Formula  Space group  System  Method  Remark  net magnetization [μ_B/atom]  lab value
NiCu  Pm-3m  (110) surface, 7.9 Å film  DFT-PBEsol  -  0.14  -
CoNiPd<sub>2</sub>  Pmm2, orthorhombic  -  DFT-PBEsol  -  0.80  -
BaSrLaRuO6  R3  -  DFT (r2SCAN)  -  0.30  -
AlSe<sub>4</sub>V  P2/m, monoclinic  -  optB86b-vdW  -  0.04  -
FePd (iron palladium)  R-3m, rhombohedral  (10-10) face, 5.5 Å film  DFT-PBE  -  1.67  -
CoSi<sub>2</sub>TiZr  I-4m2, tetragonal  (100) face, 5.7 Å film  DFT-PBE  -  0.21  -
Ni (nickel)  -  slab model of the (111) surface, about 12 Å thick, with Fe for the outermost Ni  DFT-PBE  -  1.29  -
pyrite-type cobalt diselenide  -  (001) face, 8.8 Å film  DFT-PBE  -  0.14  -
PdNi  P-3m1  (10-10) surface, 9.2 Å film  DFT-PBEsol  -  0.50  -
FeLa<sub>2</sub>O<sub>6</sub>Sc  P-6m2, hexagonal  -  r2SCAN+rVV10  not the ground state  0.50  -
As<sub>2</sub>CrMn  -  slab model of the (010) surface, about 12 Å thick (on the ordered crystal's own axes)  revPBE  -  1.00  -
SSe<sub>3</sub>SnV  Cm, monoclinic  two-dimensional (2D) nanosheet, 2 layers  DFT-PBE  -  0.14  -
CuCrSe2  R3m  -  DFT (r2SCAN)  -  0.75  -
CoFe<sub>2</sub>Pt  Pmmm, orthorhombic  -  rSCAN  -  1.99  -
MgFe2O4  Fd-3m  -  DFT-PBEsol  not the ground state; doubtful  1.34  saturation moment per atom 0.157 μB (spinel, 0 K)
AlCoN<sub>2</sub>Ti<sub>4</sub>  P-6m2, hexagonal  (11-20) face, 5.9 Å film  DFT-PBEsol  -  0.08  -